CaC12 in P6/mmm, sheet, 2 layers | rev-vdW-DF2 | work function: 3.8 eV
GaAl2Te3 in C2/m, no. 12, atomically thin sheet, 1 layer | HISS | electron affinity χ: 3.0 eV
Mg2ZnGa9 in P4/mmm, no. 123, neutral H_i defect, 24-atom cell | r2SCAN+SOC | average DOS within approximately ±0.4 eV of the Fermi level: 0.305 states/eV per atom
Ta2V3Ni in R-3m, neutral Ta-on-Ni antisite, 24-atom cell | HISS | average DOS within approximately ±0.4 eV of the Fermi level: 0.630 states/eV per atom
Mg4Pd3 in R-3, no. 148, Li_Pd defect, 1 in 12 | r2SCAN+rVV10+SOC (remark: doubtful) | average DOS within approximately ±0.4 eV of the Fermi level: 0.363 states/eV per atom
K4NiO4 in C2/m, no. 12 | PBEsol | formation energy: -1.1 eV per atom
Pd2NiSn4 in R-3m, no. 166 | MACE-MPA-0 (machine-learned potential) | Voigt–Reuss–Hill shear modulus: 26.82 GPa | polycrystalline Young's modulus (Hill): 72.67 GPa | C11: 112.7 GPa | C12: 73.27 GPa | C13: 65.52 GPa | C33: 118.0 GPa
Ti2TaMo2 in R-3m, (0001) surface, 9.2 Å film | LDA (VWN) (remark: doubtful: it includes the strain energy of another functional's geometry) | surface energy σ: 2.6 J m-2
Fe4ZnGa(010) surface in C2/m, no. 12, 4.0 Å film | PBEsol | surface energy σ: 2.3 J m-2
Mg8In in I4/mmm, no. 139, neutral B_i defect, 27-atom cell | BLYP | average DOS within approximately ±0.4 eV of the Fermi level: 0.375 states/eV per atom
YRhBC in P4/nmm, no. 129, neutral Vac_Rh defect, 32-atom cell, from the pure elements | HSE06 (remark: doubtful: it includes the strain energy of another functional's geometry) | E_f: 0.9 eV
CsCrSe2 in R-3m, no. 166, Cl_Se defect, 1 in 14 | PBEsol | total spin moment ms of the cell: 22 μ_B | largest local spin magnetic moment μ_spin: 3.179 μ_B
TiV2C2, slab model of the (11-20) surface, about 7 Å thick (on the ordered crystal's own axes) | HISS | computed band gap: 0.0 eV
TiVPt6 in P4/mmm, no. 123, Cu_Pt defect (next to 8 Pt and 4 V), 1 in 24 | PBEsol | average DOS within approximately ±0.4 eV of the Fermi level: 0.837 states/eV per atom | spin polarization around the Fermi energy: 56.23 % | total spin moment ms of the cell: 5.869 μ_B | largest local spin magnetic moment μ_spin: 1.436 μ_B
Cd4S3Te(010) surface in Cm, no. 8, 10.6 Å film | HISS+SOC | computed band gap: 2.6 eV
MoVS3Se in P3m1, no. 156, neutral Va_Mo defect (next to 3 S and 3 Se), 36-atom cell, from the pure elements | r2SCAN+rVV10 (remark: doubtful: it includes the strain energy of another functional's geometry) | E_f: 6.1 eV
CsBiSTe(11-20) surface in R3m, no. 160, 6.5 Å film | HLE17 | computed direct band gap: 1.550 eV
Ba3Zn2Sn2 in C2/m, no. 12, neutral Vac_Sn defect, 28-atom cell, from the pure elements | r²SCAN | E_f: 1.8 eV
Ti3WAl2 in P4/mmm, no. 123, neutral He_i defect, 24-atom cell | r²SCAN | average DOS within approximately ±0.4 eV of the Fermi level: 0.649 states/eV per atom
Nb6MoCr in I4/mmm, no. 139, Cu_Cr defect, 1 in 4 | PBEsol | energy of substitution: 0.2 eV
Mg2AuSn(110) surface in P4/mmm, no. 123, 6.9 Å film | HSE06 (remark: doubtful) | average DOS within approximately ±0.2 eV of the Fermi level: 0.403 states/eV per atom
La2Ni3P4 in P-4m2, no. 115, Mn_Ni defect (site 3 of 3), 1 in 12 | r2SCAN+rVV10 | energy of substitution: 0.8 eV
Mn2Ag2AlS6(110) surface in C2/m, no. 12, 9.7 Å film | HSE06 (remark: doubtful: it includes the strain energy of another functional's geometry) | surface energy σ: 0.4 J m-2
hematite (Fe2O3), (11-20) surface plane, 9.4 Å film | HSEsol | electron affinity χ: 5.7 eV; vs experimental value: Fe2O3 (α, R-3c): electron affinity = 4.5 eV
GaMoO4F in P4/nmm, (100) surface, 16.9 Å film | r²SCAN | E_vac − E_VBM: 8.3 eV
Ag2GeTe3 in Cc | HSE06 | computed direct band gap: 0.420 eV
thenardite-type Cd2SiO4 | r2SCAN+D3(BJ)-ATM | computed band gap: 2.2 eV
TiTaO4(001) surface in P2/c, no. 13, 7.5 Å film | v2-sregTM | average DOS within approximately ±0.2 eV of the Fermi level: 0.347 states/eV per atom | spin polarization around the Fermi energy: 92.19 % | largest local spin magnetic moment μ_spin: 0.954 μ_B
Ta2WMo6, (100) film, about 12 Å thick (on the ordered crystal's own axes) | rev-vdW-DF2 | average DOS within approximately ±0.2 eV of the Fermi level: 0.646 states/eV per atom
Cs2SbSnH in P-1, no. 2, Si_Sb defect, 1 in 6 | PBE0 (remark: doubtful) | computed widest gap in the density of states around EF: 1.357 eV | computed E_LUMO − E_HOMO: 1.357 eV
ThNAt in P4/nmm, no. 129, atomically thin sheet, 3 layers | r2SCAN+D3(BJ) | cleavage energy: 0.3 J m-2
BaSr3Mg2Si4O14 in Cm, no. 8 | rigid-ion Morse (force field) | Voigt–Reuss–Hill shear modulus: 34.13 GPa | polycrystalline Young's modulus (Hill): 88.32 GPa | ω_max(Γ) of the simulation cell: 960.1 cm⁻¹ | mixing energy relative to Ba2MgSi2O7 and Sr2MgSi2O7 in the P-421m structure: -1.123 meV atom⁻¹ | ν_VRH: 0.294 | polycrystalline longitudinal sound velocity: 5.646 km/s